Calculated properties

crystal  space group  method  stabilisation energy of the lowest-energy order found (collinear or non-collinear) with respect to the candidate's own magnetic order [meV per magnetic atom]  non-collinear energy gain ΔE at fixed cell and atomic positions [meV per magnetic atom]  angle between the closest noncollinear magnetic moments [deg]  E(lowest collinear) − E(noncollinear) [meV per magnetic atom]  noncoplanar stabilization energy relative to the most stable coplanar or collinear spin configuration [meV per magnetic atom]  stabilisation of the most favourable collinear or non-collinear magnetic structure with respect to FM [meV per magnetic atom]
rhombohedral ZnFeInO4  R3m, No. 160  r2SCAN+U  13.4  17.5  120  13.4  0.0  210
trigonal CdMnS2  P3m1, No. 156  r2SCAN meta-GGA  10.8  10.1  120  9.4  0.0  92